Calculated properties

Ge–H bond cleavage in the germanium cluster model GeH(GeH$_3$)$_2$-H by OH⁻ in aqueous solution, 1 further explicit water, etchant at 1 mol/L, direct path with no adduct by B3LYP-D4/C-PCM (remark: this method missed its lab check; with so few waters the separated reactants lie too high, so the etchant seems too reactive; ωB97M-V's barriers for Ge and SiGe are far above those from measured etch rates) => ΔG(lower → upper point) at T = 25 °C using the barrier-determining pair from ωB97M-V 102.3 kJ mol⁻¹
Si-O scission by H$_3$PO$_4$(aq) in Si(OH)$_3$-OTi(OH)$_3$ (Ti silicate cluster), 3 additional explicit water molecules, 1 M etchant, associative mechanism by B3LYP-D4/C-PCM (remark: this method missed its lab check; a lower path may exist; the metal has fewer neighbors than in many solids, so may react far more easily than its film; the metal may hold too few waters; forms with a further bridge, which can be much lower, were left out) => ΔG(lower → upper point) at T = 25 °C using the barrier-determining pair from ωB97M-V 69.1 kJ mol⁻¹